Simulation summary

hydroxylated monoclinic HfO2(-111) surface (2.3 terminal OH/nm², 2.3 bridging OH/nm²), C atom (in C2H7N, which has no bond to the surface; bonded to 3 H and N; one of 2 alike) of reacted Hf(NMe2)4 (split into C6H18HfN3 (on Hf and O) and C2H7N (with H from the slab, with no bond to the surface)), adsorbed at an areal density of 0.76/nm²
functional: HSE06 ΔSCF on r2SCAN+rVV10 geometries
remark: not checked against measurements; other products may be lower
C 1s CLS referenced to C bonded to 3 H and N in free Hf(NMe2)4, average of 8 like atoms: -0.14 eV

W2N (ditungsten nitride) (I4_1/amd, #141), Co_N
functional: r²SCAN
Bader charge on Co: -0.92 e
local magnetic moment on Co: 0 Bohr magnetons
trace of the relaxation volume tensor: 10.8 Å3
minimum Co-W distance: 2.16 Å
minimum Co-N distance: 2.80 Å

clean (0001) surface of hexagonal La2O3, F atom (bonded to 3 La of the surface; F-surface La 2.36 to 2.98 Å) of reacted XeF2 (split into Xe (on La) and 2 × F (on La)), adsorbed at an areal density of 0.83/nm²
functional: r2SCAN on r2SCAN+rVV10 geometries
remark: other products may be lower; a little less sure, as it converged slowly
q_Bader(F) with the core hole (hole charge included): -0.03 e
Bader electron gain ΔN of the adsorbate in response to core ionization (overestimates the transferred charge): 0.20

the second transition state in the aqueous cleavage of the W-O bond of WO2(OH)-OWO2OH (a cluster model of WO3) by HF2⁻, 2 further explicit waters, etchant at 1 mol/L, a path on which the metal first binds the new group; at this point: W-F forms and H transfer
functional: B3LYP-D4/C-PCM
W(central)–O(leaving) bond length: 1.980 Å
magnitude of the imaginary frequency ν‡: 346 cm^-1
internuclear distance of the nascent W–F bond: 2.385 Å
angle between the forming bond and the leaving-group bond: 78 °

AlN (aluminum nitride), Si_Al–Hf_Al center, charge -1, spin 1/2, about Cs symmetry, nucleus: Si with 3 N at 1.85 to 1.87 Å and 1 Hf at 2.58 Å, part of the defect, 2.58 Å from the atom with the most spin
functional: PBEsol on HSE06 geometries
∫(ρ↑ − ρ↓) dV over the atom's Voronoi cell: 0.160 electrons

Ir(cod)Cp adsorbed on Ir(211) precovered with 7.7 O per nm², 1.82 nm² cell, cod: 1,5-cyclooctadiene
functional: RPBE//rev-vdW-DF2
remark: the same calculation in rev-vdW-DF2 missed its lab check on clean surfaces; it binds differently on the clean surface
adsorption energy difference from the bare surface (positive if weaker): 1.16 eV

pristine NiSi(010) in the Pnma setting with b as the smallest lattice parameter, surface Ni atom (bonded to 4 Si, and to S of the adsorbate; 0.2 Å above the adsorbate-free surface's top heavy atom) beside reacted SF4 (split into F2S (on Ni) and 2 × F (on Si)), adsorbed at an areal density of 0.89/nm²
functional: r2SCAN ΔSCF on r2SCAN+rVV10 geometries
remark: its lab check passed, but had no case like this; the thin slab distorts; the surface is metastable, as it has a lower form; other products may be lower
Ni 2p3/2 relative binding energy (substrate line set to zero): -0.19 eV
Ni 2p3/2 XPS shift due to initial-state effects, measured from the substrate's own peak: -0.18 eV
final-state contribution to the Ni 2p3/2 core-level shift relative to the substrate peak: -0.01 eV

amorphous In-Ga oxide (In:Ga = 3:1), O atom (bonded to 4 In; 2.84 Å from the defect) at interstitial H (charge -1; as a hydroxyl; nearest metals Ga at 2.4 Å, In at 2.6 Å, In at 2.7 Å, In at 2.8 Å and In at 2.9 Å)
functional: LAK on r2SCAN geometries
remark: such values missed their lab check; a learned potential made the glass; metals trap two of the electrons, and in HSE06 such forms are almost never as stable as charge +1; includes a lasting rearrangement of the glass
nuclear quadrupole coupling constant C_Q of ¹⁷O: 3.27 MHz

overlayer of NO on Al-terminated NiAl(100), cell cross-section 1.0 nm^2
functional: rev-vdW-DF2
remark: not checked against measurements
mean adsorption energy (per adsorbate, negative for favorable adsorption) at a surface density of 1.0 nm⁻²: -3.98 eV
mean adsorption energy (per adsorbate, negative for favorable adsorption) at a surface density of 3.0 nm⁻²: -3.86 eV
mean adsorption energy (per adsorbate, negative for favorable adsorption) at a surface density of 6.0 nm⁻²: -3.79 eV

clean (110) surface of molybdenum, surface Mo atom (bonded to 10 Mo, and to 2 C and Co of the adsorbate; 0.2 Å above the adsorbate-free surface's top heavy atom) beside intact adsorbed dicobalt hexacarbonyl tert-butylacetylene, adsorbed at an areal density of 0.65/nm²
functional: r2SCAN on r2SCAN+rVV10 geometries
remark: partly dissociated, with a bond stretched by over 18%
Mo Bader charge (ground state): 0.36 e
q_Bader(Mo) with the core hole (hole charge included): -0.09 e

wurtzite GaN with Zn on 12.5% of the cation sites and Ge on 12.5% of the cation sites, stress-free, one quasi-random Ga36Zn6Ge6N48 cell, uniform polarization reversal through the layered hexagonal structure
functional: DFT-LDA
remark: the same calculation in r2SCAN+rVV10 missed its lab check; real films switch at far lower fields
intrinsic coercive field from max. dE/dP along the path, forward switching: 39.4 MV/cm
Ec (intrinsic, max. path slope, backward): 39.2 MV/cm

Zn at the Σ3 (112)[1-10] symmetric tilt grain boundary of bcc W, one solute per 0.74 nm² of GB, occupying the W site that is most compressed
functional: r²SCAN
remark: this method missed its lab check
solute segregation energy, referenced to a substitutional site in bulk W (negative values favour segregation): 0.09 eV

reaction Ti(N(CH3)2)2Cl* → Ti(N(CH3)2)Cl* + N(CH3)2* on Si/Ti-terminated Ti5Si3(0001)
functional: optB88-vdW//rev-vdW-DF2
remark: this method puts whole depositions too far uphill; the program warned about an electronic state
reaction energy E_rxn, non-interacting separate adsorbates: 0.04 eV

alpha-alumina, Co_i, +1 charge state with 2 unpaired e⁻
functional: HSE
on-site spring constant k_min of cobalt in the most compliant direction: 17.1 eV/Å²
middle eigenvalue of the on-site force-constant matrix of Co: 17.1 eV/Å²
on-site force constant of Co along the stiffest direction: 25.1 eV/Å²

bare Pt(111), reaction CCTBA → CO* + C11H10Co2O5* (dissociative adsorption), 1.07 nm² cell
functional: RPBE//r2SCAN+rVV10
remark: r2SCAN+rVV10 missed its lab check on barriers; its electronic state is in doubt
activation barrier from the adsorbed state: 0.27 eV
TS energy vs. separated reactants: 0.42 eV
activation energy for the back reaction: 0.50 eV
overall barrier height, largest energy difference between any state and a later, higher one: 0.42 eV

Si30C10O55H30 supercell representing OSG (SiCOH) with 1 terminal methyl per 3 Si, reaction Si-O + HBr → Si-Br + H-O of one molecule with one Si-O bond, one typical bond, r = 1.63 Å, θ(Si–O–Si) = 144°, nearest neighbors of attacked Si: 3 O and 1 C, of leaving O: 2 Si
functional: r2SCAN+rVV10
remark: barely checked against measurements; the glass is a bond-switching model; probably about 0.2 eV too low, to judge by coupled cluster on molecules; the attacked bond doesn't fully break; a higher saddle may lie on the way
transition-state energy relative to the gas-phase molecule and pristine glass: 1.51 eV
Ea (from the molecule's lowest state next to the bond): 1.51 eV